Bi1 Sb1 Se1 Te2 (Cm) / DFT-PBEsol / formation energy per atom: -0.2 eV atom⁻¹
Ge3 Sn1 (R3m), (11-20)-oriented surface, 4.2 Å film, hydrogen-capped / DFT (LDA) / electron affinity (EA): 3.3 eV
Al1 Li2 O4 V1, (100)-oriented film, about 10 Å thick (on the ordered crystal's own axes) / HSE03 / magnetic moment: 0.2 μ_B/atom
HfZr4Nb2N7 (C2/m) / DFT-PBE / lattice parameter a: 10.61 angstrom / cell length b: 3.204 angstrom / c: 9.663 angstrom / density ρ: 8.403 g cm⁻³ / mean nearest-neighbour distance: 2.243 angstrom / ∠(a, c) of the conventional cell: 95.40 deg